TM gives cubic CuCo4W [F-43m] a DOS near EF (about ±0.2 eV) of 0.979 states/eV per atom.

r²SCAN+rVV10 gives C2H12B2N2 [P21/c] a calculated minimum direct band gap of 6.724 eV.

GGA-PBEsol gives tetragonal SnMg2SiAs4 [I-4] (+2% biaxial strain in the (100) plane) a calculated minimum direct band gap of 0.859 eV.

r²SCAN+D3(BJ) gives monoclinic VZrHfTe6 [Cm] (no spin) a DOS near EF (about ±0.4 eV) of 0.664 states/eV per atom and a total energy referenced to the ferromagnetically initialised calculation of 498.2 meV per V atom.

GGA-PBEsol gives Al7PSb6 [I-4m2] (remark: doubtful) a static εr of 13.

vdW-DF2 gives A15 V3Pd [Pm-3n] a DOS near EF (about ±0.2 eV) of 1.647 states/eV per atom.

PET-MAD-S 1.6+D3(BJ) (machine-learned potential) gives laitakarite (Bi4Se3) (-1.2% uniaxial strain along [11-20]) a strain energy per atom of 0.429 meV per atom and a uniaxial tensile stress (negative in compression) of -0.393 GPa.

GGA-PBEsol predicts that orthorhombic FePdOTe [Pmmn] (spins up-down-up-down) has a net magnetic moment μ of 0.0 μB per atom.

DD-PBE0 predicts that triclinic C4H10O [P1] has a calculated minimum direct band gap of 10.10 eV.

r2SCAN meta-GGA gives LaHgGa [P63/mmc] a DOS near EF (about ±0.2 eV) of 0.630 states/eV per atom.

DD-r²SCANH predicts that BeCuGaS3 [Cc] has a calculated minimum direct band gap of 3.082 eV.

MACE-MPA-0 (machine-learned potential) predicts that trigonal CrHfCN [P3m1] (remark: not the ground state) has an E_f of -0.4 eV atom⁻¹.